GGA-PBEsol predicts that the $\mathrm{Al_{Ga}}$ defect in rhombohedral Ba$_{2}$Au$_{6}$ZnGa (space group R$\bar{3}$m) (1 in 4) has a DOS within ~0.4 eV of E$_{F}$ of 0.407 states/eV per atom. GGA-PBEsol gives orthorhombic Ca$_{4}$Ag$_{2}$CN (space group Amm2) a DOS within ~0.4 eV of E$_{F}$ of 0.395 states/eV per atom and an enthalpy of mixing ΔH$_{mix}$ from the Cmcm end members Ca$_{2}$AgN and Ca$_{2}$AgC of 2.642 meV/atom. LDA predicts that Hg substituting for In (next to 4 Hf, 4 In and 4 Mg) in MgHf2In3 (space group P4/mmm) (16.7% Hg) has a DOS within ~0.4 eV of E$_{F}$ of 0.502 states/eV per atom. r2SCAN+rVV10 predicts that the $\mathrm{Co_{Ru}}$ defect in B2 RuAl (1 in 16) has a DOS within ~0.4 eV of E$_{F}$ of 0.725 states/eV per atom. r²SCAN predicts that orthorhombic MnGaAl (space group Amm2) has a DOS within ~0.4 eV of E$_{F}$ of 0.432 states/eV per atom, an electron spin polarization in an energy window around E$_{F}$ of -16.11 % and a largest atomic spin magnetic moment of 2.365 μB. BLYP predicts that the $\mathrm{Zn_{Cu}}$ defect (next to 6 Cu, 3 Mg and 3 Sr) in trigonal SrMg$_{3}$Cu$_{8}$ (space group P3m1) (1 in 24) has a DOS within ~0.4 eV of E$_{F}$ of 0.375 states/eV per atom. r2SCAN+SOC predicts that the $\mathrm{Y_{In}}$ (q = 0) defect in orthorhombic Y$_{5}$InAl$_{2}$ (space group Fmmm) (32-atom cell) has a DOS within ~0.4 eV of E$_{F}$ of 1.076 states/eV per atom. HISS predicts that tetragonal Ba$_{2}$Pd$_{4}$GaSb$_{3}$ (space group P$\bar{4}$m2) has a DOS within ~0.4 eV of E$_{F}$ of 0.427 states/eV per atom. GGA-PBEsol predicts that the $\mathrm{Hf_{Ti}}$ (q = 0) defect in rhombohedral Hf$_{2}$Ti$_{3}$Rh (space group R$\bar{3}$m) (24-atom cell) has a DOS within ~0.4 eV of E$_{F}$ of 1.186 states/eV per atom. r²SCAN gives the $\mathrm{Rh_{Ag}}$ defect in tetragonal Ti$_{2}$Ag (space group I4/mmm) (1 in 9) a DOS within ~0.4 eV of E$_{F}$ of 0.641 states/eV per atom. r2SCAN+SOC gives the $\mathrm{Au_{Hf}}$ defect (8-fold site) in hexagonal Hf$_{5}$Si$_{3}$ (space group P6$_{3}$/mcm) (1 in 20) a DOS within ~0.4 eV of E$_{F}$ of 0.500 states/eV per atom. r²SCAN gives rhombohedral Y$_{5}$C (space group R$\bar{3}$m) a DOS within ~0.4 eV of E$_{F}$ of 1.149 states/eV per atom.